Computed values

According to LAK, monoclinic PbSi5C3Ge3 (Cm, monoclinic) (remark: doubtful: it includes the strain energy of another functional's geometry) has a formation energy of 0.3 eV per atom.
At the PBEsol level, smithsonite (ZnCO3) (R-3c, rhombohedral) (biaxially strained by -0.8% in the (0001) plane) shows a lowest optical phonon at the zone centre (negative if imaginary) of 148.7 cm⁻¹, a mean electronic relative permittivity of 3.510, a long-wavelength refractive index (mean over directions) of 1.873 and a birefringence (extraordinary less ordinary index) of -0.244. Measurements on unstrained ZnCO3 (R-3c) find a refractive index of 1.7. Measurements on unstrained ZnCO3 (smithsonite, R-3c) find a size of the birefringence of 0.228 (at 589 nm).
At the PBEsol level, trigonal PbSi4C5 (P3m1, trigonal) (remark: doubtful: the gap is so narrow that the bands may be crossed or inverted) shows a theoretical band gap of 0.0 eV.
At the PET-MAD-S 1.6+D3(BJ) (machine-learned potential) level, trigonal InGa5SbAs5 (P3m1, trigonal) shows a formation energy of -0.4 eV per atom.